compound, symmetry, functional, absorption of a small sphere in water (400 to 700 nm) [μm²/μm³], absorption of a small sphere in water (700 to 1350 nm) [μm²/μm³]
La3YAg2, "Pmc21, No. 26", r²SCAN, 22, 4.6
Ti3RuCu2, "P4/mmm, No. 123", r²SCAN, 12, 5.2
MnZn3, "P63/mmc, No. 194", r²SCAN, 18, 4.9
Y2RhCu, "Amm2, No. 38", r²SCAN, 18, 5.7
CaRuGe, "P4/nmm, No. 129", r²SCAN, 16, 5.3
Zr4Pt, I4/m, r²SCAN, 15, 4.0
InBi3, "C222, No. 21", r2SCAN+rVV10, 9.4, 1.5
La3Al2Sn4, "C2/m, No. 12", r²SCAN, 14, 4.9
YIr, "Pnma, No. 62", r²SCAN, 13, 3.8
Y2ScAlO, "P4/mmm, No. 123", r²SCAN, 19, 4.0
MgZrFe4, "F-43m, No. 216", r²SCAN, 15, 4.6
Ag12Au3Ga, "P4/mmm, No. 123", r²SCAN, 39, 1.2
ordered K0.5Li0.5AgCl3, "P1, No. 1", r2SCAN+rVV10, 24, 15
Ta3Zn4, I4/mmm, r²SCAN, 13, 6.0
La2MgBi5, Cmmm, r2SCAN+rVV10, 15, 4.7
Y2InGe2, "Cmmm, No. 65", r²SCAN, 16, 4.6